Calculated properties

At the MACE-MPA-0 (machine-learned potential) level, Cu2ZnSnSeTe3 (space group Cm, #8) (remark: without LO-TO splitting) shows a highest-frequency Γ mode without LO–TO splitting of 186 cm⁻¹.